Simulation summary

Pca2_1 Hf0.5Zr0.5O2 (110) slab in vacuum (8 cation layers), polar axis c, Hf and Zr in alternate planes, with 1 × (3 O replaced by 2 N) on each face per 37 Å² cell; one-shot HSE06 on r2SCAN+rVV10 orbitals and geometries (remark: this method missed its lab check; the k-mesh can miss a band edge); ionisation energy (from the bulk band edge, face with the higher vacuum level) 6.77 eV; ionisation energy (from the bulk band edge, face with the lower vacuum level) 6.42 eV